First-principles data

Q: What does r²SCAN give for Hf3OZr in Pm-3m?
A: The heat of formation is -1.11 eV per atom.

Task: estimate the SOGGA result for AgSn4 in P4/nbm (remark: doubtful: it includes the strain energy of another functional's geometry).
Answer: heat of formation -0.06 eV per atom

Q: What does GGA-PBEsol give for B6CaCr2 in Immm?
A: The heat of formation is -0.49 eV per atom.

Q: What does DFT-LDA give for Mg5Ni in P4/mmm (remark: doubtful: it includes the strain energy of another functional's geometry)?
A: The heat of formation is -0.03 eV per atom.

Q: What does HSE give for MoPt3 in I4/mmm (remark: doubtful: it includes the strain energy of another functional's geometry)?
A: The heat of formation is -0.31 eV per atom.

Task: estimate the r²SCAN+D3(BJ) result for a sheet of Ca2PbI6 in P-31m (1 layer).
Answer: heat of formation -1.68 eV per atom

Q: What does r²SCAN give for Al3HfNiPt2Ti2 in Amm2?
A: The heat of formation is -0.89 eV per atom.

Task: estimate the r²SCAN+D4 result for SSb2Se2 in R-3m.
Answer: heat of formation -0.29 eV per atom

Q: What does r²SCAN give for BaCa4Sr8 in I4/m?
A: The heat of formation is 0.02 eV per atom.

Task: estimate the r²SCAN result for Se2Te2Ti3 in Pm.
Answer: heat of formation -1.12 eV per atom

Q: What does HSE give for Ag3Hf2Ni in P4mm (remark: doubtful: it includes the strain energy of another functional's geometry)?
A: The heat of formation is -0.09 eV per atom.

Task: estimate the DFT-LDA result for Hf2Se6Ta in R-3 (remark: doubtful: it includes the strain energy of another functional's geometry).
Answer: heat of formation -1.12 eV per atom

Task: estimate the GGA-PBEsol result for Co3Pt in I4/mmm.
Answer: heat of formation -0.04 eV per atom

Task: estimate the GGA-PBEsol result for CaS5Sn2 in P-1.
Answer: heat of formation -0.80 eV per atom

Task: estimate the MACE-MPA-0 (machine-learned potential) result for ordered Si0.5Ge1.5C3 in Cm.
Answer: heat of formation 0.56 eV per atom

Task: estimate the GGA-PBEsol result for NaO2S in P2/c.
Answer: heat of formation -1.51 eV per atom
As measured, NaO2S (P2/c) has a formation enthalpy of -294.5 kcal/mol for Na2S2O4 (298 K).

Q: What does r²SCAN give for Pd6SiZn in I4/mmm?
A: The heat of formation is -0.41 eV per atom.

Q: What does mBEEF give for BGeNaO4 in I-4 (remark: doubtful: it includes the strain energy of another functional's geometry)?
A: The heat of formation is -2.28 eV per atom.

Q: What does GGA-PBEsol give for C4Ta4Ti in I4/m?
A: The heat of formation is -0.76 eV per atom.

Q: What does PET-MAD-S 1.6 (machine-learned potential) give for PSc2Te2 in R-3m (remark: doubtful: it includes the strain energy of another functional's geometry)?
A: The heat of formation is -1.31 eV per atom.

Q: What does r²SCAN+D4 give for an ultrathin sheet of H4IP in P4/nmm (layer count 1) (remark: doubtful: it includes the strain energy of another functional's geometry)?
A: The heat of formation is -0.07 eV per atom.

Q: What does r²SCAN+rVV10 give for FeScSi2Zr in C2/m?
A: The heat of formation is -0.77 eV per atom.

Q: What does r²SCAN give for Zr2TiRh3 in Immm?
A: The heat of formation is -0.89 eV per atom.

Q: What does GGA-PBEsol give for BaCoFeP2 in I-4m2?
A: The heat of formation is -0.95 eV per atom.